Computed values

formula, space group, method, result
Sn4IrRh3Ca2, P-4m2, r²SCAN, "electrons per atom (filled shells, Rh 4d) 8.6; band centre from the Fermi level (filled shells, Rh 4d) -2.45 eV; electrons per atom (filled shells, Ir 5d) 8.3; band centre from the Fermi level (filled shells, Ir 5d) -2.63 eV; electrons per atom (filled shells, Sn 5s) 1.4; band centre from the Fermi level (filled shells, Sn 5s) -7.98 eV"
Zn2PtTi5, I4/mmm, r²SCAN, "electrons per atom (filled shells, Ti 3d) 3.0; band centre from the Fermi level (filled shells, Ti 3d) -1.47 eV; electrons per atom (filled shells, Pt 5d) 8.9; band centre from the Fermi level (filled shells, Pt 5d) -3.94 eV; electrons per atom (filled shells, Zn 3d) 9.9; band centre from the Fermi level (filled shells, Zn 3d) -7.25 eV"
Mg3Rh2In2, R-3m, r²SCAN, "electrons per atom (filled shells, Rh 4d) 8.7; band centre from the Fermi level (filled shells, Rh 4d) -2.23 eV; electrons per atom (filled shells, In 5s) 1.4; band centre from the Fermi level (filled shells, In 5s) -6.12 eV; electrons per atom (filled shells, In 5p) 2.7; band centre from the Fermi level (filled shells, In 5p) -2.97 eV"
InZnPdY, F-43m, r²SCAN, "electrons per atom (filled shells, In 5s) 1.2; band centre from the Fermi level (filled shells, In 5s) -6.09 eV; electrons per atom (filled shells, In 5p) 2.7; band centre from the Fermi level (filled shells, In 5p) -2.64 eV"
InFeCu2Te4, I-4, r2SCAN+rVV10, "electrons per atom (filled shells, In 5p) 1.8; electrons per atom (filled shells, Te 5s) 1.8; band centre from the valence band top (filled shells, Te 5s) -11.63 eV; electrons per atom (filled shells, Te 5p) 4.6; band centre from the valence band top (filled shells, Te 5p) -3.19 eV"
ZrCuAgAl, F-43m, r²SCAN, "electrons per atom (filled shells, Zr 4d) 3.3; band centre from the Fermi level (filled shells, Zr 4d) -2.76 eV; electrons per atom (filled shells, Cu 3d) 9.7; band centre from the Fermi level (filled shells, Cu 3d) -3.65 eV; electrons per atom (filled shells, Ag 4d) 9.7; band centre from the Fermi level (filled shells, Ag 4d) -6.23 eV"
V2PdSrO8, P-3m1, r²SCAN, "electrons per atom (filled shells, Pd 4d) 7.6; band centre from the valence band top (filled shells, Pd 4d) -3.96 eV; electrons per atom (filled shells, V 3d) 3.0; band centre from the valence band top (filled shells, V 3d) -3.11 eV; electrons per atom (filled shells, O 2p) 4.8; band centre from the valence band top (filled shells, O 2p) -2.29 eV"
Ga4InAg3Ba2, P-4m2, r²SCAN, "electrons per atom (filled shells, In 5p) 2.3; band centre from the Fermi level (filled shells, In 5p) -3.11 eV; electrons per atom (filled shells, Ga 4s) 1.4; band centre from the Fermi level (filled shells, Ga 4s) -5.92 eV; electrons per atom (filled shells, Ga 4p) 2.5; band centre from the Fermi level (filled shells, Ga 4p) -2.23 eV"
C12H12CdCl2N2O2, P-1, r2SCAN+rVV10, "electrons per atom (filled shells, C 2p) 2.7; band centre from the valence band top (filled shells, C 2p) -4.97 eV; electrons per atom (filled shells, O 2p) 4.4; band centre from the valence band top (filled shells, O 2p) -4.63 eV; electrons per atom (filled shells, Cl 3p) 5.7; band centre from the valence band top (filled shells, Cl 3p) -1.40 eV"
AuPdSr2N, P4/mmm, r²SCAN, "electrons per atom (filled shells, Pd 4d) 9.0; band centre from the Fermi level (filled shells, Pd 4d) -3.31 eV; electrons per atom (filled shells, Au 5d) 9.9; band centre from the Fermi level (filled shells, Au 5d) -4.69 eV; electrons per atom (filled shells, N 2p) 4.5; band centre from the Fermi level (filled shells, N 2p) -3.30 eV"
NiLaCa2, Cmcm, r²SCAN, "electrons per atom (filled shells, La 5d) 2.8; band centre from the Fermi level (filled shells, La 5d) -1.39 eV; electrons per atom (filled shells, La 4f) 0.2; band centre from the Fermi level (filled shells, La 4f) -1.67 eV; electrons per atom (filled shells, Ni 3d) 9.0; band centre from the Fermi level (filled shells, Ni 3d) -1.97 eV"
HfLa3Cs3S8, R-3m, r2SCAN+rVV10, "electrons per atom (filled shells, Cs 5p) 6.0; band centre from the valence band top (filled shells, Cs 5p) -7.58 eV; electrons per atom (filled shells, La 5d) 1.7; electrons per atom (filled shells, La 4f) 0.2; band centre from the valence band top (filled shells, La 4f) -0.68 eV; electrons per atom (filled shells, Hf 5d) 2.5"
BaZnV2O7, P21/c, r²SCAN, "electrons per atom (filled shells, Ba 5p) 5.9; band centre from the valence band top (filled shells, Ba 5p) -9.90 eV; electrons per atom (filled shells, Zn 3d) 9.9; band centre from the valence band top (filled shells, Zn 3d) -4.09 eV; electrons per atom (filled shells, V 3d) 3.0; band centre from the valence band top (filled shells, V 3d) -2.95 eV"
C16H8Cl2Cu2N4O2, P-1, r2SCAN+rVV10, "electrons per atom (filled shells, N 2p) 2.9; band centre from the valence band top (filled shells, N 2p) -6.72 eV; electrons per atom (filled shells, H 1s) 0.6; band centre from the valence band top (filled shells, H 1s) -7.17 eV; electrons per atom (filled shells, Cl 3p) 5.6; band centre from the valence band top (filled shells, Cl 3p) -3.76 eV"
Ba10N5ICl4, R-3m, r2SCAN+rVV10, "electrons per atom (filled shells, Cl 3p) 5.7; band centre from the valence band top (filled shells, Cl 3p) -4.79 eV"
ZnKRb2Br5, I4/mcm, r2SCAN+rVV10, "electrons per atom (filled shells, Br 4p) 5.7; band centre from the valence band top (filled shells, Br 4p) -1.33 eV"
Ga5Au7Y, Imm2, r²SCAN, "electrons per atom (filled shells, Ga 4p) 2.4; band centre from the Fermi level (filled shells, Ga 4p) -4.61 eV"
Y3LaTe4, Cmmm, r2SCAN+rVV10, "electrons per atom (filled shells, La 5d) 2.3; electrons per atom (filled shells, La 4f) 0.2; band centre from the Fermi level (filled shells, La 4f) -1.93 eV; electrons per atom (filled shells, Y 4d) 2.2; electrons per atom (filled shells, Te 5s) 1.6; band centre from the Fermi level (filled shells, Te 5s) -12.81 eV"
C14H5AsO5S2W, P-1, r2SCAN+rVV10, "electrons per atom (filled shells, W 5d) 5.2; band centre from the valence band top (filled shells, W 5d) -3.08 eV; electrons per atom (filled shells, H 1s) 0.7; band centre from the valence band top (filled shells, H 1s) -6.99 eV; electrons per atom (filled shells, C 2p) 2.6; band centre from the valence band top (filled shells, C 2p) -5.71 eV"
In2Zn2Ag, P4/mbm, r²SCAN, "electrons per atom (filled shells, Ag 4d) 9.8; band centre from the Fermi level (filled shells, Ag 4d) -5.08 eV; electrons per atom (filled shells, Zn 3d) 10; band centre from the Fermi level (filled shells, Zn 3d) -7.77 eV; electrons per atom (filled shells, In 5s) 1.5; band centre from the Fermi level (filled shells, In 5s) -5.01 eV"
RhMgSi, P4/nmm, r²SCAN, "electrons per atom (filled shells, Rh 4d) 8.5; band centre from the Fermi level (filled shells, Rh 4d) -3.71 eV; electrons per atom (filled shells, Si 3p) 3.3; band centre from the Fermi level (filled shells, Si 3p) -3.86 eV"
Pt2CaGe2, C2/m, r²SCAN, "electrons per atom (filled shells, Pt 5d) 9.1; band centre from the Fermi level (filled shells, Pt 5d) -3.84 eV; electrons per atom (filled shells, Ge 4s) 1.5; band centre from the Fermi level (filled shells, Ge 4s) -9.01 eV; electrons per atom (filled shells, Ge 4p) 3.0; band centre from the Fermi level (filled shells, Ge 4p) -3.82 eV"
Zr4Al3, P6/mmm, r²SCAN, "electrons per atom (filled shells, Zr 4d) 3.1; band centre from the Fermi level (filled shells, Zr 4d) -1.42 eV; electrons per atom (filled shells, Al 3p) 2.4; band centre from the Fermi level (filled shells, Al 3p) -2.81 eV"
K2PoO6H6, R-3, r²SCAN, "electrons per atom (filled shells, K 3p) 6.0; band centre from the valence band top (filled shells, K 3p) -12.63 eV; electrons per atom (filled shells, Po 6p) 1.7; band centre from the valence band top (filled shells, Po 6p) -5.25 eV; electrons per atom (filled shells, O 2p) 5.0; band centre from the valence band top (filled shells, O 2p) -3.32 eV"
Zn5Au2Rh, I4/mmm, r²SCAN, "electrons per atom (filled shells, Rh 4d) 8.9; band centre from the Fermi level (filled shells, Rh 4d) -2.54 eV; electrons per atom (filled shells, Au 5d) 9.8; band centre from the Fermi level (filled shells, Au 5d) -5.22 eV; electrons per atom (filled shells, Zn 3d) 10; band centre from the Fermi level (filled shells, Zn 3d) -7.82 eV"
BiCaF5, C2/c, r²SCAN, "electrons per atom (filled shells, Bi 6s) 1.9; band centre from the valence band top (filled shells, Bi 6s) -7.16 eV; electrons per atom (filled shells, Bi 6p) 0.9; band centre from the valence band top (filled shells, Bi 6p) -4.19 eV; electrons per atom (filled shells, F 2p) 5.7; band centre from the valence band top (filled shells, F 2p) -2.76 eV"
Ti8Ta2Nb, C2/m, r²SCAN, "electrons per atom (filled shells, Ti 3d) 2.9; band centre from the Fermi level (filled shells, Ti 3d) -1.23 eV; electrons per atom (filled shells, Ta 5d) 4.2; band centre from the Fermi level (filled shells, Ta 5d) -1.51 eV; electrons per atom (filled shells, Nb 4d) 4.5; band centre from the Fermi level (filled shells, Nb 4d) -1.59 eV"
KHg2RhBr8, P-1, r2SCAN+rVV10, "electrons per atom (filled shells, Br 4p) 5.4; band centre from the valence band top (filled shells, Br 4p) -2.08 eV"
Ca11GaSb9, Iba2, r2SCAN+rVV10, "electrons per atom (filled shells, Ga 4s) 1.2; band centre from the valence band top (filled shells, Ga 4s) -6.83 eV; electrons per atom (filled shells, Ga 4p) 2.2; electrons per atom (filled shells, Sb 5s) 1.7; band centre from the valence band top (filled shells, Sb 5s) -8.73 eV; electrons per atom (filled shells, Sb 5p) 4.6"
FeGa2Cl6, C2/c, r2SCAN+U+rVV10, "electrons per atom (filled shells, Fe 3d) 6.2; band centre from the valence band top (filled shells, Fe 3d) -3.43 eV; electrons per atom (filled shells, Ga 4s) 0.9; band centre from the valence band top (filled shells, Ga 4s) -6.72 eV; electrons per atom (filled shells, Ga 4p) 1.5; electrons per atom (filled shells, Cl 3p) 5.4"
Ir4La3Si4, Immm, r²SCAN, "electrons per atom (filled shells, La 5d) 2.1; band centre from the Fermi level (filled shells, La 5d) -2.96 eV; electrons per atom (filled shells, La 4f) 0.2; band centre from the Fermi level (filled shells, La 4f) -2.05 eV; electrons per atom (filled shells, Ir 5d) 8.1; band centre from the Fermi level (filled shells, Ir 5d) -3.14 eV"
C9H5ClINO, P21/c, r2SCAN+rVV10, "electrons per atom (filled shells, C 2p) 2.7; band centre from the valence band top (filled shells, C 2p) -4.96 eV; electrons per atom (filled shells, H 1s) 0.7; band centre from the valence band top (filled shells, H 1s) -5.78 eV; electrons per atom (filled shells, O 2p) 3.9; band centre from the valence band top (filled shells, O 2p) -5.90 eV"